Calculated properties

We ran DD-PBE0 on HSE06 geometries on gallium at the hafnium position neighboring nitrogen at the oxygen position in hafnium zirconate (space group Pc) (polar orthorhombic phase, Hf and Zr in alternate (001) planes, charge -1, spin 1/2, on the O site with 2 Hf and 1 Zr at a mean 2.11 Å, about C1 symmetry, nucleus: O with 2 Zr at 2.05 to 2.15 Å and 1 Hf at 2.13 Å, 2.86 Å from the atom with the most spin) (remark: this charge is never the stable one) and found that its a_iso(¹⁷O) is -8.25 MHz, its ¹⁷O anisotropic HFCC A_aniso (A∥ = A_iso + 2A_aniso) is -3.69 MHz, its oxygen-17 quadrupole coupling constant (QCC) is 1.80 MHz and its spin density integrated over the atom's Voronoi cell is 0.021 electrons.

When Ag on Si's site in α-quartz SiO2 (space group P3221) (charge +1, spin 1, about C1 symmetry, nucleus: O with 1 Si at 1.63 Å and 1 Ag at 1.89 Å, 3.15 Å from the atom with the most spin) is calculated with PBEsol on HSE06 geometries (remark: a lower, rearranged state exists; may be spin-contaminated), the a_iso(¹⁷O) is -4.74 MHz, the ¹⁷O anisotropic HFCC A_aniso (A∥ = A_iso + 2A_aniso) is 7.33 MHz, the oxygen-17 quadrupole coupling constant (QCC) is -6.49 MHz and the spin density integrated over the atom's Voronoi cell is 0.117 electrons.

When Cr on Mg's site in MgO (space group Fm-3m) (charge +2, spin 1, about C2h symmetry, nucleus: O with 1 Cr at 1.92 Å and 5 Mg at 2.14 to 2.35 Å, 1.92 Å from the atom with the most spin, mean of 4 alike) is calculated with DD-PBE0 on HSE06 geometries, the a_iso(¹⁷O) is 1.04 MHz, the ¹⁷O anisotropic HFCC A_aniso (A∥ = A_iso + 2A_aniso) is -3.83 MHz, the oxygen-17 quadrupole coupling constant (QCC) is -2.93 MHz and the spin density integrated over the atom's Voronoi cell is -0.011 electrons.

We ran r2SCAN on HSE06 geometries on chlorine at the oxygen position neighboring yttrium at the aluminum position in alpha-aluminium oxide (space group R-3c) (charge +2, spin 1/2, about C1 symmetry, nucleus: O with 3 Al at 1.86 to 1.94 Å and 1 Y at 2.09 Å, 2.2 Å from the atom with the most spin) (remark: in a test radical the isotropic part was over 25% off the all-electron value) and found that its a_iso(¹⁷O) is -55.9 MHz and its ¹⁷O anisotropic HFCC A_aniso (A∥ = A_iso + 2A_aniso) is -32.3 MHz.